Computed values

Crystal	Space group	Case	measured	Functional	Remark	Result
ScInN2	Pna21	-	-	PBEsol, with HSE06's band energies	-	magnitude of the Seebeck coefficient at an electron concentration of 10¹⁸ cm⁻³ in that model 350 μV/K; m*$_{DOS}$ (electrons, HSE06 bands) 0.46 m_0
Li4GaCr3O8	P2/m	-	-	Boltzmann equation in r²SCAN+U	without scattering by spins	lattice thermal conductivity anisotropy κ$_{max}$/κ$_{min}$ at 300 K (r2SCAN+U, BTE) 2.12; lattice thermal conductivity along the least conductive direction at 300 K (r2SCAN+U) 5.43 W/m·K; average lattice thermal conductivity at 300 K from the Boltzmann transport equation with r2SCAN+U 9.29 W/m·K
Ti$_{4}$InC$_{2}$	Cmcm	-	-	r²SCAN, quasi-harmonic to first order	-	direction-averaged linear expansion coefficient α$_{L}$(300 K) computed with the r2SCAN functional 7.4 ×10⁻⁶ K⁻¹; mean linear CTE (300–1000 K, r2SCAN) 8.55 ×10⁻⁶ K⁻¹; r2SCAN-calculated mean Grüneisen constant at 300 K 1.45; isochoric temperature derivative of pressure at 300 K from r2SCAN 3.54 MPa/K
Si$_{2}$TeS$_{2}$	Cc	-	-	Boltzmann equation in r²SCAN+rVV10	-	coherence fraction κ$_{C}$/(κ$_{P}$ + κ$_{C}$) at 300 K from r2SCAN BTE calculations 10.26 %; max-to-min anisotropy ratio of the phonon thermal conductivity at 300 K from r²SCAN BTE calculations 1.37; lowest directional κ$_{L}$ at 300 K (r2SCAN, phonon BTE) 0.89 W/m·K; mean relative phonon linewidth at 300 K (BTE, r2SCAN) 2.63 %; average lattice thermal conductivity at 300 K from the Boltzmann transport equation with r2SCAN 1.07 W/m·K
Mg$_{2}$Cd$_{3}$TeS$_{4}$	I-4m2	-	-	r2SCAN	-	bulk modulus 55 GPa
Cs2HfTe3	C2/c	(100) surface	-	r2SCAN	-	γ$_{surf}$ 0.16 J m-2
(111) Rb$_{2}$LiTbCl$_{6}$ surface	Fm-3m	-	-	r2SCAN	-	γ$_{surf}$ 0.20 J m-2
(001) AgZnGaS$_{3}$ surface	Cm	-	-	r²SCAN+rVV10	-	γ$_{surf}$ 0.65 J m-2
RbCu$_{3}$Se$_{2}$	C2	-	-	HSE06	-	magnetic moment per atom 0.00 μB per atom
Ca4Ag2O7	P21/c	-	-	r²SCAN+U	-	calculated band-gap energy 0.93 eV
Zn3SeS2	Cc	-	-	G0W0 from r²SCAN (with r²SCAN's spin-orbit coupling added)	-	calculated E$_{g}$^dir (G0W0+SOC) 3.32 eV; calculated offset of the smallest direct gap above the band gap in G0W0 with SOC 0.00 eV
M-yttrium niobate	-	-	density 5.52 g/cm³	rev-vdW-DF2	-	mass per unit volume 5.52 g cm⁻³; energy above the convex hull of competing phases -105 meV/atom
HgSnS$_{3}$	C222$_{1}$	temperature: 300	-	Boltzmann equation in r²SCAN	-	average lattice thermal conductivity at 300 K from the Boltzmann transport equation with r2SCAN 0.63 W/m·K; lowest directional κ$_{L}$ at 300 K (r2SCAN) 0.53 W/m·K; r2SCAN anisotropy ratio (max/min) of the lattice thermal conductivity κ$_{L}$ at 300 K 1.47; mode-averaged phonon linewidth normalized by frequency at 300 K with the r2SCAN meta-GGA 3.8 %; coherence fraction κ$_{C}$/(κ$_{P}$ + κ$_{C}$) at 300 K from r2SCAN BTE calculations 13.43 %
Sc$_{3}$N$_{2}$S	P6$_{3}$/mmc	-	-	r2SCAN	-	electrical resistivity due to phonon scattering at 300 K in the direction of highest conductivity (r²SCAN plus any spin-orbit coupling correction) 11.86 micro-ohm cm
(210) YSbTe surface	Pnma	-	-	r2SCAN	-	γ$_{surf}$ 0.65 J m-2
Ni$_{5}$Al$_{6}$	P-3m1	spin-orbit: if heavy	-	r2SCAN	-	logarithmically averaged phonon energy ħω_log 20.2 meV; product λ⟨ω²⟩ of EPC constant and mean square phonon frequency in r2SCAN, with any SOC correction 178 meV²